DFT results

We ran r2SCAN+rVV10 on the band of the symmetric N-C stretch of CH3 bonded to N (2 modes per cell) at the reacting site after the step O-H* + Mo(NMe2)4 → O-Mo(NMe2)3* + HNMe2 on hydroxylated (101) face of α-cristobalite SiO2 with 4.9 OH nm⁻² present as single silanols (A_cell = 1.6 nm²) (remark: the product may have lower forms) and found that its mean length of the stretching bonds is 1.462 Å, its Cartesian force constant between the bond's two atoms (along the bond) is 17.6 eV/Å² and its share of the named motion in the band is 69 %.

We ran HSE06 ΔSCF on r2SCAN+rVV10 geometries on a C atom (in C4H9O; bonded to 3 H and C; one of 3 alike) of reacted tBuOH (split into C4H9O (on Zr) and H (on O)) on bare monoclinic ZrO2(-111) (coverage 0.75 per nm²) (remark: not checked against measurements; other products may be lower) and found that its core-level C 1s binding-energy shift (relative to C bonded to 3 H and C in gaseous tBuOH) is -0.86 eV.

When an yttrium-on-aluminum substitution next to a zirconium-on-aluminum substitution in AlN (q = 0, S = 1/2, approximate Cs symmetry) is calculated with DD-PBE0 on HSE06 geometries, the net spin on all the Al atoms is 0.13 electrons, the net spin on all the N atoms is 0.24 electrons, the net spin on all the Y atoms is 0.10 electrons and the net spin on all the Zr atoms is 0.53 electrons.

When a Si atom (bonded to 2 H and 2 N, and to O of the surface) of intact adsorbed SiH2(NEt2)2 on hydroxylated (-111) face of monoclinic-phase HfO2 bearing 2.3 terminal and 2.3 bridging OH groups per square nanometer (coverage 0.57 × 10¹⁴ cm⁻²) is calculated with HSE06 ΔSCF on r2SCAN+rVV10 geometries (remark: not checked against measurements), the core-level Si 2p3/2 binding-energy shift (relative to Si bonded to 2 H and 2 N in gaseous SiH2(NEt2)2) is -0.39 eV.

When the removal of one surface atom as GaF3(g) on GaN(10-10), with one OH on each top Ga and one H on each top N, after adsorbing 8.1 HF per nm² (0.99 nm² cell) is calculated with r2SCAN+rVV10 (remark: not checked against measurements; a rebuilt layer, which a real surface needn't reach; an upper bound), the removal energy (at the easiest site found, with any ligands taken from the surface) is 4.59 eV.

We ran HSE06 (partly with r2SCAN force constants) + T-matrix and Boltzmann transport on a sodium-on-indium substitution in bixbyite In2O3 in Ia-3 (indium site of C2 point symmetry, charge q = -2, scattering from mobile carriers omitted) (remark: the same calculation in r2SCAN missed its lab check on dopants that give free carriers; the defect's scattering is probably a little low; the change in the bonds probably reaches beyond the atoms calculated) and found that its lattice thermal conductivity at 300 K (1e17 defects/cm³) is 12.8 W/(m K), its lattice thermal conductivity at 300 K (1e18 defects/cm³) is 12.7 W/(m K), its lattice thermal conductivity at 300 K (1e19 defects/cm³) is 12.6 W/(m K), its lattice thermal conductivity at 300 K (1e20 defects/cm³) is 11.7 W/(m K) and its lattice thermal conductivity at 300 K (1e21 defects/cm³) is 8.17 W/(m K).

We ran HSE06 on r2SCAN geometries on an O atom (bonded to 2 Ga and 1 Zn; 3.83 Å from the defect) at interstitial H (charge -1; as a hydroxyl; nearest metals Zn at 2.3 Å, Zn at 2.4 Å, Zn at 2.6 Å, Zn at 2.7 Å and Ga at 3.0 Å) in a-Ga-Zn-O (cation ratio Ga:Zn = 1:2) (remark: such values missed their lab check; a learned potential made the glass; metals trap two of the electrons, and in HSE06 such forms are almost never as stable as charge +1; includes a lasting rearrangement of the glass) and found that its quadrupole coupling C_Q of ¹⁷O is 5.24 MHz.

We ran r2SCAN+rVV10 on rev-vdW-DF2 geometries on an ordered monolayer of the alkyne C10H18 (R-C≡CH → RCC* + ½ H2, R = octyl) on pristine (111) facet of Ir (4.49 molecules/nm², 2 per cell) (remark: this kind of calculation missed its lab check; such changes were mostly too negative) and found that its change in work function on coating is -1.90 eV.

When Cl_O in amorphous Ga-Zn oxide (Ga:Zn = 2:1) (O site originally coordinated by two Ga at 1.82 and 1.84 Å and one Zn at 1.95 Å) is calculated with DD-PBE0 (remark: a learned potential made the glass; not checked against measurements; one site in one model; one of its charges may have a lower form; includes a lasting rearrangement of the glass), the transition level below conduction band (+1/-1) is -0.08 eV.

When the 12 non-hydroxyl O atoms (those within 4 Å of the defect) at interstitial H (charge +1; as a hydroxyl; nearest metals Ga at 2.5 Å, Ga at 2.5 Å, Ga at 2.6 Å, Ga at 2.8 Å and Ga at 2.8 Å) in amorphous Ga2O3 is calculated with r2SCAN (remark: not checked against measurements; a learned potential made the glass; without the cell's charged background, about 0.2 eV higher per unit of positive charge), the mean initial-state O 1s binding-energy shift (relative to the same atoms without the defect) is 0.06 eV.

We ran r2SCAN on As on Si's site next to Mg on Si's site in 4H-SiC in P63mc (in its lowest form at each charge) (remark: not checked against measurements) and found that its lowest principal value of the elastic dipole (positive if it expands the crystal) (charge +1, Fermi level at the valence band top) is 12.8 eV, its middle principal value of the elastic dipole (positive if it expands the crystal) (charge +1, Fermi level at the valence band top) is 13.1 eV and its highest principal value of the elastic dipole (positive if it expands the crystal) (charge +1, Fermi level at the valence band top) is 14.0 eV.

We ran HSE06//r2SCAN+rVV10 on initially bare α-Al2O3(1-102), after replacing 12.3 O per nm² by S (A = 1.22 nm² per surface cell) (remark: a rebuilt layer, which a real surface needn't reach) and found that its shift of the vacuum level from the unmodified surface (against the potential deep in the slab) is 2.03 eV.

When a ruthenium-on-aluminum substitution in ordered AlSb0.125As0.875 in F-43m (ordered-alloy host, Wyckoff position 16e, coordinated by 3 As and 1 Sb (mean bond length 2.49 Å)) is calculated with DD-RSH-CAM, the highest stable charge is 1 e and the lowest stable charge is -1 e.

We ran DD-PBE0 on HSE06 geometries on an aluminum-on-yttrium substitution in cubic Y2O3 (charge +2, spin 1, on the Y site with 6 O at a mean 2.28 Å, about C2 symmetry, nucleus: Y with 6 O at 2.21 to 2.37 Å, 2.32 Å from the atom with the most spin, mean of 2 alike) and found that its net spin on the atom (in its Voronoi cell) is -0.007 electrons.

We ran rev-vdW-DF2 on the reaction SiH3I* → SiH3* + I* on Ni/Si-terminated NiSi(010) (axes b < a < c) (remark: not checked against measurements; a pose with a barely broken bond is lower) and found that its reaction energy (each species adsorbed separately) is -0.63 eV.

When the loss of one H atom from adsorbed N2H4 to the Mo(321) surface, leaving NH2NH* and H*, at a CO precoverage of 9.0 per nm² (lateral cell area: 1.11 nm²) is calculated with harmonic transition-state theory on optB88-vdW//rev-vdW-DF2 (remark: the same calculation in rev-vdW-DF2 missed its lab check on clean surfaces' barriers; the layer has a lower arrangement that the search missed; counts from the reactant's rearranged layer; the search may have missed a lower arrangement of the layer; any barrier to entering the layer is left out), the log10 of the reaction probability per collision from the gas (300 °C, if the layer doesn't block it) is 0.0.